Calculated properties

tetragonal Zn2SnSiN4 in I-4, neutral Zn-on-Si antisite defect, 40-site supercell
functional: BLYP+D3
remark: doubtful: the moment doesn't fit the electron count, so bands are partly filled on this k-mesh
computed largest energy gap near the Fermi level: 1.374 eV
computed electronic gap between occupied and empty levels: 0.000 eV

tetragonal Nb5Se4 in I4/m
functional: rev-vdW-DF2
remark: doubtful: the average over energy may be far from the value at the Fermi level itself, and can even change the other way
electronic density of states near the Fermi level (within about 0.4 eV): 0.577 states/eV per atom

trigonal Sn2TeS6 in P-31m
functional: rVV10
computed Eg (direct): 1.276 eV

tetragonal Ag7Cu3 in P4/mmm, (110) face, 4.0 Å slab
functional: optB88-vdW
work function: 4.58 eV

triclinic CuPbAsO4 in P-1, neutral Cu-on-Pb antisite defect, 28-site supercell
functional: PBEsol
total magnetization of the cell: 1 μB
maximum site-projected spin moment: 0.407 μB

trigonal RuCo2Ag in P3m1, (11-20) face, 6.6 Å slab
functional: HSE06
electronic density of states near the Fermi level (within about 0.2 eV): 0.346 states/eV per atom
electron spin polarization in an energy window around EF: -8.63 %
maximum site-projected spin moment: 2.249 μB

tetragonal W3Mo3Pt2 in P-4m2, neutral Pt vacancy defect (next to 8 Mo and 4 W), 32-site supercell
functional: PBEsol
electronic density of states near the Fermi level (within about 0.4 eV): 0.855 states/eV per atom

monoclinic ZnAlSbTe in Cm
functional: HSE06
computed energy band gap: 1.99 eV

tetragonal Hf2PdNi3Al2 in P-4m2
functional: r2SCAN+rVV10
electronic density of states near the Fermi level (within about 0.4 eV): 0.604 states/eV per atom

monoclinic bismuth bromide in P21/c, 2D sheet, 1 monolayer
functional: rev-vdW-DF2
ionisation energy: 7.34 eV

monoclinic Sb2STe2 in P2/m, 2D sheet, 1 monolayer
functional: rev-vdW-DF2
formation energy from the elements: -0.11 eV/atom

tetragonal TaMnPt2 in I4/mmm, (100) face, 5.8 Å slab
functional: r2SCAN
remark: doubtful: it includes the strain energy of another functional's geometry
surface energy: 2.27 J/m2

cubic Lu4NO3 in Pm-3m
functional: r2SCAN
cell parameter a: 4.682 angstrom
ρ: 12.33 g/cc
average nearest-neighbor distance: 2.341 angstrom
avg. distance from N to its 6 NNs: 2.341 angstrom

monoclinic Sc6GeSe2S3 in C2/m, neutral interstitial Sc, 36-site supercell
functional: PBEsol
electronic density of states near the Fermi level (within about 0.4 eV): 0.490 states/eV per atom

monoclinic Cs2SrZn2S4 in C2/m, (010) face, 4.1 Å slab
functional: r2SCAN
ionisation energy: 3.96 eV

Fe2Co3 in R-3m, (0001) surface, 12.1 Å film
functional: r2SCAN
surface energy: 2.95 J/m2

orthorhombic Sr3AsSb in Pmmn, substitutional Te impurity at the As site, sublattice concentration 1/6
functional: r2SCAN
cell parameter a: 4.783 angstrom
lattice constant b: 7.687 angstrom
lattice constant c: 9.860 angstrom
doped-site bond distance d_avg, averaged over the 7 nearest neighbours: 3.329 angstrom
change in average atomic volume: 1.380 %

SrAg2Si2 in I4/mmm, Cu substituting for Ag, 10% Cu
functional: PBEsol
electronic density of states near the Fermi level (within about 0.4 eV): 0.305 states/eV per atom

CaSnO3 in R-3, (10-11) surface, 18.2 Å film
functional: r2SCAN+rVV10+SOC
EA: 2.49 eV

tetragonal YCo2Ge2 in P4/nmm
functional: HSEsol
electronic density of states near the Fermi level (within about 0.2 eV): 0.547 states/eV per atom

Sn2GeSi2 in P1, neutral Ge vacancy (next to 1 Si and 3 Sn), 30-atom cell, from the pure elements
functional: PET-MAD-S 1.6 (machine-learned potential)
formation energy: 2.17 eV

Hf3Nb3Si2 in R-3
functional: BEEF-vdW
remark: doubtful: it includes the strain energy of another functional's geometry
formation energy from the elements: -0.28 eV/atom

rhombohedral Cd4SnS4Se in R3m
functional: HSE06
remark: doubtful: it includes the strain energy of another functional's geometry
formation energy from the elements: -0.58 eV/atom

rhombohedral Na2HfI6 in R-3
functional: mBEEF
remark: doubtful: it includes the strain energy of another functional's geometry
formation energy from the elements: -1.30 eV/atom

tetragonal TaWGeSi3 in P4mm, neutral Si-on-Ge antisite defect, 24-atom simulation cell, with respect to the elemental phases
functional: TM
remark: doubtful: it includes the strain energy of another functional's geometry
formation energy: -0.51 eV

Mg5AgZn2 in Fmmm, neutral Mg vacancy (14-fold site), 32-atom cell, from the pure elements
functional: HSE06
remark: doubtful: it includes the strain energy of another functional's geometry
formation energy: 1.16 eV

orthorhombic BiSbV2O8 in Pnc2
functional: HSE06
avg. distance from Sb to its 8 NNs: 2.504 angstrom

hexagonal carbon in P6/mmm, B on a lattice site, sublattice concentration 1/36
functional: ωB97X
remark: doubtful
total magnetization of the cell: 0.000 μB
maximum site-projected spin moment: 0.000 μB

monoclinic Pt4Ni5 in C2/m, (110) face, 6.7 Å slab
functional: HSE06
computed energy band gap: 0.00 eV

tetragonal Mg7PbS4Se2Te2 in I4mm
functional: PBEsol
computed energy band gap: 0.57 eV

Cs2VOF5 in I4mm, (100) surface, 12.4 Å film
functional: N12-SX
ionisation energy: 9.06 eV

orthorhombic Mg10SeSTe8 in C222
functional: PET-OMat-S+D3(BJ) (machine-learned potential)
polycrystalline transverse sound velocity: 1.784 km/s
θD from elastic constants: 190.6 K